According to DFT (LDA), Cu3AuInSb in R3m has a theoretical band gap of 0.00 eV.